Calculated properties

## aluminium
LDA+SOC results
density of states within about 0.2 eV of the Fermi energy: 0.407 states/eV per atom
mean Fermi velocity ⟨vF⟩: 14.16 10⁵ m/s

## rocksalt zirconium(III) nitride
DFT-r2SCAN results
density of states within about 0.2 eV of the Fermi energy: 0.316 states/eV per atom
mean Fermi velocity ⟨vF⟩: 10.65 10⁵ m/s

## TlSr (Pm-3m)
DFT-PBEsol results
density of states within about 0.2 eV of the Fermi energy: 0.562 states/eV per atom
mean Fermi velocity ⟨vF⟩: 7.795 10⁵ m/s
VRH shear modulus G: 17.83 GPa
modulus of elasticity (Hill average): 44.76 GPa
stiffness matrix element C11: 43.24 GPa
stiffness matrix element C12: 24.07 GPa

## Heusler SnPd2Lu
optB88-vdW results
density of states within about 0.2 eV of the Fermi energy: 0.462 states/eV per atom
mean Fermi velocity ⟨vF⟩: 5.764 10⁵ m/s
VRH shear modulus G: 31.89 GPa
modulus of elasticity (Hill average): 87.71 GPa
stiffness matrix element C11: 138.0 GPa
stiffness matrix element C12: 106.7 GPa

## CaGe (Cmcm)
BLYP results
density of states within about 0.2 eV of the Fermi energy: 0.389 states/eV per atom

## hcp Mg (P63/mmc), +3% biaxial strain in the (10-10) plane
DFT-PBEsol results
density of states within about 0.2 eV of the Fermi energy: 0.419 states/eV per atom
Drude plasma energy ħω_p averaged over directions: 7.827 eV
ρ0λ averaged over transport directions: 9.560 10⁻¹⁶ Ω m²
half-trace of the in-plane stress tensor (compression negative): 1.470 GPa

## AgMo (Pmma), with the lattice vectors of MoIr
DFT-r2SCAN results
density of states within about 0.2 eV of the Fermi energy: 0.641 states/eV per atom
mean Fermi velocity ⟨vF⟩: 4.837 10⁵ m/s
Drude plasma energy ħω_p averaged over directions: 5.777 eV
ρ0λ averaged over transport directions: 8.728 10⁻¹⁶ Ω m²

## CaPt5 (P6/mmm)
WC results
density of states within about 0.2 eV of the Fermi energy: 0.609 states/eV per atom

## AlNaSi (P4/nmm)
DFT-PBEsol results
density of states within about 0.2 eV of the Fermi energy: 0.143 states/eV per atom
Drude plasma energy ħω_p averaged over directions: 1.977 eV
in-plane Drude plasma frequency: 2.405 eV
ρ0λ averaged over transport directions: 59.54 10⁻¹⁶ Ω m²
resistivity–mean free path product in the basal plane: 40.99 10⁻¹⁶ Ω m²
ρλ figure of merit for c-axis transport: 629.8 10⁻¹⁶ Ω m²

## Al4CuPt (I422)
DFT-PBEsol results
density of states within about 0.2 eV of the Fermi energy: 0.383 states/eV per atom
Drude plasma energy ħω_p averaged over directions: 6.834 eV
in-plane Drude plasma frequency: 7.082 eV
Drude ħω_p (c-axis component): 6.311 eV
ρ0λ averaged over transport directions: 9.632 10⁻¹⁶ Ω m²
resistivity–mean free path product in the basal plane: 9.328 10⁻¹⁶ Ω m²

## CsCl-type InRh (Pm-3m)
DFT-r2SCAN results
density of states within about 0.2 eV of the Fermi energy: 0.529 states/eV per atom
mean Fermi velocity ⟨vF⟩: 4.242 10⁵ m/s
Drude plasma energy ħω_p averaged over directions: 5.084 eV
ρ0λ averaged over transport directions: 12.87 10⁻¹⁶ Ω m²

## fcc hafnium metal
DFT-PBE results
density of states within about 0.2 eV of the Fermi energy: 1.492 states/eV per atom
mean Fermi velocity ⟨vF⟩: 4.469 10⁵ m/s
Drude plasma energy ħω_p averaged over directions: 6.187 eV
ρ0λ averaged over transport directions: 6.315 10⁻¹⁶ Ω m²